DFT results

crystal	system	functional	remark	result
free-standing monolayer h-BN with a four-atom hole (one N and its three neighbours)	periodic sheet of 68 atoms per cell	HSE06-D3(BJ) on r2SCAN+rVV10 geometries	-	calculated gap between the filled and empty levels at Γ 3.55 eV
one He atom on free-standing monolayer 1H-WS2 with a vacancy of one W and three of its S neighbours (cut from the upper face)	permeation TS	HSE06-D3(BJ) on r2SCAN+rVV10 geometries	the defect has reconstructed, with an atom moved to another site	calculated Γ-point band gap (77-atom sheet supercell) 0.81 eV
one F atom on free-standing monolayer h-BN with a 21.8° tilt boundary of pentagons and heptagons, with B-B bonds	the relaxed defect's two sides differ, and one is called the upper, at the transition state for passing through	r2SCAN+rVV10	bonds of the sheet break open; the gap may be that of the cell's other boundary	calculated Γ-point band gap (96-atom sheet supercell) 1.66 eV
one N atom on free-standing monolayer 1H-MoS2 with a double S vacancy spanning both faces at minimum separation	atom at the site where it lands	r2SCAN+rVV10	-	calculated Γ-point band gap (79-atom sheet supercell) 0.41 eV